First-principles data

PET-OMAD-S (machine-learned potential) run on Al2B4SbPAs4 (Cm) finished: bulk modulus B = 100 GPa
Stillinger-Weber (force field) run on ordered Zn0.5Hg0.5S0.75Se0.25 (Pm) finished: bulk modulus B = 71 GPa
PBEsol run on Ga2BAs2Sb (Imm2) finished: bulk modulus B = 78 GPa
MACE-MPA-0 (machine-learned potential) run on ZrBi3AgNa2S8 (C2/m) finished: bulk modulus B = 40 GPa
r2SCAN run on B2 Mo0.5W0.5 (Pm-3m) finished: bulk modulus B = 296 GPa
PBEsol run on Pd5Sc4Y (P4/mmm) finished: bulk modulus B = 118 GPa
PET-OMat-S (machine-learned potential) run on GeSi3C (R-3m) finished: bulk modulus B = 88 GPa
PBEsol run on ordered In0.5Ga0.5As (P4/mmm) finished: bulk modulus B = 76 GPa
HSE06 run on K4Mg4As2BiSb (I4mm) finished: bulk modulus B = 25 GPa
MACE-MPA-0 (machine-learned potential) run on IrMn2Hf3 (P4/mmm) finished: bulk modulus B = 149 GPa
PET-MAD-S 1.6 (machine-learned potential) run on ordered GeSe0.25Te0.5S0.25 (Cm) finished: bulk modulus B = 23 GPa
PET-OMAD-S (machine-learned potential) run on ordered Mo0.25W0.75Pt2 (C2/m) finished: bulk modulus B = 296 GPa
PBEsol run on Li2MgSiSe3S (Cm) finished: bulk modulus B = 40 GPa
PET-OMat-S (machine-learned potential) run on Zr3Rh2NiGa3 (P-62m) finished: bulk modulus B = 140 GPa
PET-OMat-S (machine-learned potential) run on Pt3Mg (Cmmm) finished: bulk modulus B = 178 GPa
SevenNet-0 (machine-learned potential) run on Mg3Ni2PdGa3 (P-6) (remark: doubtful: it relaxed to a cell whose proportions differ from the given one's by over 8%) finished: bulk modulus B = 86 GPa